First-principles data

a free-standing (010) film of 6 cation layers cut from polar orthorhombic (Pca21) HfO2, polar axis c, with 1 HCl taken up on each face per 26 Å² cell | r2SCAN+rVV10 (remark: not checked against measurements; the bare film is only metastable; sensitive to the arrangement of H) | ionisation energy change ΔIE from the bare film (bulk band-edge reference, two-face average) 0.68 eV
a-SiO2 slab with a surface OH concentration of 4.1 per nm², reaction O-H* + O-Al(OH)2* → (O)2Al(OH)* + H2O (condensation; following O-H* + AlMe3 → O-AlMe2* + CH4 and then O-AlMe2* + H2O → O-AlMe(OH)* + CH4 and then O-AlMe(OH)* + H2O → O-Al(OH)2* + CH4; the grafted Al is bonded to one O and one OH of the surface), calculated in a cell of 1.45 square nanometers | HSE06-D3(BJ)//r2SCAN+rVV10 with a ωB97M-V cluster correction (remark: not checked against measurements; one patch of a glass that a learned potential made) | ΔE_rxn (to separated products) 1.53 eV | surface reaction energy before desorption of the gaseous product 0.03 eV | ΔE_des (gaseous product) 1.50 eV